monoclinic LaPtF₇ (P2₁/c) by r2SCAN → distance to the next valence band 0.00 eV
orthorhombic CsRbHBr₃ (Cmcm) by r²SCAN+rVV10 → distance to the next valence band 0.01 eV
Rb(NH3)2Br (C2/c) by r²SCAN+rVV10 → distance to the next valence band 0.16 eV
monoclinic RbCO₃ (C2/c) by r2SCAN → distance to the next valence band 0.00 eV
rhombohedral BaSrNI (R3̄m) by r²SCAN+rVV10 → distance to the next valence band 0.00 eV
ZrNiPb half-Heusler by r2SCAN → distance to the next valence band 0.00 eV
InZrF5 (P21/c) by r2SCAN → distance to the next valence band 0.00 eV
triclinic C₂₄H₂₀N₂O₁₂ (P1̄) by r²SCAN+rVV10 → distance to the next valence band 0.02 eV
trigonal K₂Ga₂As₂O₇ (P3̄m1) by r2SCAN → distance to the next valence band 0.00 eV
tetragonal indium vanadate (I4₁/amd) by r2SCAN → distance to the next valence band 0.19 eV
Na2Al2Se3 (C2/m) by r2SCAN → distance to the next valence band 0.84 eV
C6H11Cl5OZr (P-1) by r²SCAN+rVV10 → distance to the next valence band 0.00 eV